Computed values

lone Ga ad-atom directly on TiN(100), with no layer in between by r2SCAN+rVV10 => distance to the nearest N atom (at its lowest site) 2.01 Å, height above the clean surface's outermost atom (at its lowest site) 1.92 Å, Bader charge (at its lowest site) -0.07 e, magnitude of its Hirshfeld spin moment (at its lowest site) 0.00 μB